{"formula": "ordered In0.5Al0.5S (100) surface", "sg": "I4/mcm", "case": "3.9 Å thick film", "xc": "PET-MAD-S 1.6 (machine-learned potential)", "surface energy [J/m²]": 0.31}
{"formula": "Ta2NbVO10", "sg": "Amm2", "case": "neutral native vanadium interstitial, 28 atoms per supercell, pure elements as reference", "xc": "r2SCAN", "formation energy [eV]": -2.02}
{"formula": "YAgIn5", "sg": "P4/mmm", "case": "Cd substituting for In (12-fold site), 1 in 20", "xc": "r2SCAN+SOC", "density of states within about 0.4 eV of the Fermi level [states/eV per atom]": 0.386}
{"formula": "CaCoGa4", "sg": "Pmma", "xc": "SevenNet-l3i5 (machine-learned potential)", "volume [Å³ per atom]": 17.6}
{"formula": "Nb3B2", "sg": "P4/mbm", "case": "In substituting for Nb (6-fold site), 1 in 18", "xc": "PET-MAD-S 1.6 (machine-learned potential)", "substitution energy [eV]": 3.60}
{"formula": "Tl4ZrTe4", "sg": "C2/m", "xc": "PBEsol", "bulk modulus [GPa]": 21}
{"formula": "wolframite-type indium niobate", "case": "Ag dopant on an In site (AgIn), 25% Ag-doped", "xc": "vdW-DF", "remark": "doubtful: the cells may be in different spin or electronic states, so their differences needn't come from the stated change", "net spin moment of the cell [μB]": 1.996}
{"formula": "Ga4P3Sb", "sg": "I-42m", "case": "neutral Sb vacancy, 32-atom cell", "xc": "PBEsol", "largest spin moment on one atom [μB]": 0.058}
{"formula": "Pb3Sn2SeTe4 (110) surface", "sg": "I4/mmm", "case": "6.3 Å thick film", "xc": "MACE-MPA-0 (machine-learned potential)", "surface energy [J/m²]": 0.10}
{"formula": "BaPb4Te5", "sg": "Immm", "xc": "MS1", "remark": "doubtful: it includes the strain energy of another functional's geometry", "formation energy [eV per atom]": -0.66}
{"formula": "Pd6CuAl2", "sg": "Fmmm", "case": "(100) surface, 4.0 Å film", "xc": "HSE12s", "work function [eV]": 5.05}
{"formula": "La2InGe2", "sg": "P4/mbm", "xc": "HSE06", "density of states within about 0.4 eV of the Fermi level [states/eV per atom]": 0.381}
{"formula": "L12 VPt3", "case": "Hf dopant on a Pt site (Hf(Pt)), 1 out of 24", "xc": "HSE06", "density of states within about 0.4 eV of the Fermi level [states/eV per atom]": 0.366, "spin polarisation near the Fermi level [%]": 27.46, "net spin moment of the cell [μB]": 13.71, "largest spin moment on one atom [μB]": 1.920}
{"formula": "CuSe (copper monoselenide)", "sg": "Cmcm", "case": "Br dopant on a Se site (BrSe) (4-fold site), 1 out of 18", "xc": "PBEsol", "density of states within about 0.4 eV of the Fermi level [states/eV per atom]": 0.422}
{"formula": "B20 NiSi", "sg": "P213", "case": "(001) surface, 11.2 Å film", "xc": "LDA", "work function [eV]": 4.92, "expt.": "NiSi (Pnma): work function = 4.84 eV (approximate value)"}
{"formula": "WGeAs", "sg": "C2/m", "case": "(010) surface, 4.9 Å film", "xc": "r2SCAN", "surface energy [J/m²]": 1.71}